First-principles data

S replacing O (site 3 of 4) in TiSi$_3$O$_8$ in P3 (1 in 24) was studied in AM05, where its calculated widest band gap in the vicinity of the Fermi level equals 3.051 eV and its calculated energy separation between the highest filled and lowest empty states equals 3.051 eV.
Within GW (G₀W₀@r2SCAN), a neutral Si-on-Ge antisite defect (site 7 of 7) in Ge$_7$Si$_5$ in Pm (24-atom cell) is found to have a calculated widest band gap in the vicinity of the Fermi level of 1.028 eV and a calculated energy separation between the highest filled and lowest empty states of 1.028 eV.
Within HSEsol, ZrGeO$_4$ in I4$_1$/a is found to have a calculated widest band gap in the vicinity of the Fermi level of 5.879 eV and a calculated energy separation between the highest filled and lowest empty states of 5.879 eV.
Within HSE06, a neutral Ag vacancy in Ag$_3$TaSSe$_3$ in R3m (32-atom cell) is found to have a calculated widest band gap in the vicinity of the Fermi level of 2.511 eV and a calculated energy separation between the highest filled and lowest empty states of 0.000 eV.
P replacing N (site 4 of 6) in Sc$_2$In$_3$AlN$_6$ in Pmm2 (1 in 12) was studied in HSE06, where its calculated widest band gap in the vicinity of the Fermi level equals 1.140 eV and its calculated energy separation between the highest filled and lowest empty states equals 1.140 eV.
Ge$_3$Zr$_2$TiO$_9$ in P3 was studied in HISS, where its calculated widest band gap in the vicinity of the Fermi level equals 4.096 eV and its calculated energy separation between the highest filled and lowest empty states equals 4.096 eV.
Mo substituting for Sn in pyrite-type SnO2 in Pa-3 (6.25% Mo) was studied in HSE06, where its calculated widest band gap in the vicinity of the Fermi level equals 1.499 eV, its calculated energy separation between the highest filled and lowest empty states equals 0.771 eV, its net μ$_{spin}$ per cell equals 1.998 μ_B and its maximum atom-resolved spin moment equals 1.717 μ_B. In experiments on undoped SnO2 (phase not stated), the band gap is 3.6 eV (bulk, approximate).
ordered Mg$_{0.5}$Hg$_{0.5}$Se in Pna2$_1$ was studied in HSE06, where its calculated widest band gap in the vicinity of the Fermi level equals 1.728 eV and its calculated energy separation between the highest filled and lowest empty states equals 1.728 eV.
Within GAM, Br replacing O (3-fold site) in BaNiSe$_2$O$_8$ in R$\bar{3}$ (1 in 32) (remark: doubtful) is found to have a calculated widest band gap in the vicinity of the Fermi level of 0.634 eV.
Within LDA, bixbyite La$_2$O$_3$ is found to have a calculated widest band gap in the vicinity of the Fermi level of 3.320 eV and a calculated energy separation between the highest filled and lowest empty states of 3.320 eV. Measurements on La2O3 (C-form, Ia-3) find an optical gap of 5.6 eV (film, onset of strong absorption, UV absorption edge).
Cu replacing Ge in Cd$_2$GeAs$_4$ in Pnma (1 in 4) was studied in HSE06, where its calculated widest band gap in the vicinity of the Fermi level equals 0.398 eV and its calculated energy separation between the highest filled and lowest empty states equals 0.000 eV.
Within mBJ, calcite-type AlBO3 in R-3c is found to have a calculated widest band gap in the vicinity of the Fermi level of 8.312 eV and a calculated energy separation between the highest filled and lowest empty states of 8.312 eV.
S substituting for Cl (4-fold site) in KCl3 in P-1 (1 in 24) was studied in DD-r2SCANH, where its calculated widest band gap in the vicinity of the Fermi level equals 3.969 eV, its calculated energy separation between the highest filled and lowest empty states equals 3.969 eV, its net μ$_{spin}$ per cell equals 1 μ_B and its maximum atom-resolved spin moment equals 0.489 μ_B.
Au replacing Pb in PbTi$_3$O$_7$ in P2$_1$/m (1 in 4) was studied in PBEsol (remark: doubtful: the moment doesn't fit the electron count, so bands are partly filled on this k-mesh), where its calculated widest band gap in the vicinity of the Fermi level equals 0.739 eV and its calculated energy separation between the highest filled and lowest empty states equals 0.000 eV.
BaSbSe$_2$F in P2$_1$/c was studied in HSE06+D3(BJ), where its calculated widest band gap in the vicinity of the Fermi level equals 1.966 eV and its calculated energy separation between the highest filled and lowest empty states equals 1.966 eV.
Within N12-SX, Cs2SiF6 in Fm-3m is found to have a calculated widest band gap in the vicinity of the Fermi level of 9.641 eV and a calculated energy separation between the highest filled and lowest empty states of 9.641 eV.